Calculated properties

Crystal	Symmetry	System	Theory	Remark	Result
CsRbS4Sb2	No. 5	(1 0 0)-oriented surface, 15.8 Å film	HSE	-	ionisation energy 4.8 eV
intermetallic Nb2Pd9Bi	No. 123	neutral V_Pd center (site 1 of 4), 24-atom cell	GGA-PBEsol	-	electronic DOS in a window of about ±0.4 eV centered on the Fermi energy 0.675 states/eV per atom
RhPtNiGa	F-43m	Cu substituting for Pt, 1 in 8	r²SCAN	-	ΔE_sub 0.4 eV
AtFrMnO6	No. 149	-	r²SCAN	not the ground state	largest atomic spin magnetic moment 2.552 Bohr magnetons
Al4B4N7P	No. 6	Si_B center (site 3 of 4), 25% Si	GGA-PBEsol	-	electronic DOS in a window of about ±0.4 eV centered on the Fermi energy 0.095 states/eV per atom
intermetallic Ta3W3Mo	No. 160	(11-20)-oriented surface, 4.5 Å film	r²SCAN	-	mean nearest-neighbor separation 2.602 Å; extent of the slab's atomic coordinates along the surface normal 2.365 Å; minimum distance between any two atoms 2.548 Å
intermetallic Pt3Ag5	No. 166	neutral V_Pt center, 32-atom cell	r²SCAN	-	average outward displacement of the defect's nearest neighbors -0.027 Å; maximum host-atom displacement Δr_max 0.085 Å
indium gallium aluminum antimonide (In2Ga3AlSb6)	No. 115	Ge_Sb center (site 1 of 3), 1 in 12	BLYP+D3(BJ)	-	calculated E_LUMO − E_HOMO 0.000 eV
melilite CoGe2O7Sr2	-	neutral V_O center (next to 1 Co and 1 Ge), 48-atom cell	PBEsol+DMFT	-	max. long-lived d moment (PM state) 2.875 Bohr magnetons; largest unscreened (instantaneous) d-shell local moment 2.897 Bohr magnetons
barium silver phosphide (BaAgP)	No. 194	(11-20)-oriented surface, 11.1 Å film	r2SCAN+SOC	-	ionisation energy 3.4 eV
C14 Laves phase Cr2Ti	-	(10-10)-oriented surface, 8.4 Å film	r²SCAN	-	surface energy per unit area 3.0 J/m^2
rhodium palladium oxide (RhPdO2)	No. 166	(10-10)-oriented surface, 3.5 Å film	HISS	-	workfunction 5.9 eV
intermetallic LaGa3Al	No. 107	(1 0 0)-oriented surface, 9.0 Å film	r2SCAN+SOC	doubtful: it includes the strain energy of another functional's geometry	surface energy per unit area 0.7 J/m^2
Mg2RhNiSb2	C2/c	Si substituting for Sb, 1 in 8	optB86b-vdW	doubtful: it includes the strain energy of another functional's geometry	ΔE_sub 0.1 eV
Sn2WMo2S10	Cm	sheet, 1 layer	GAM	doubtful: it includes the strain energy of another functional's geometry	E_f -0.1 eV per atom
rhodium aluminum germanide (RhAl6Ge2)	No. 157	-	WC	-	electronic DOS in a window of about ±0.4 eV centered on the Fermi energy 0.246 states/eV per atom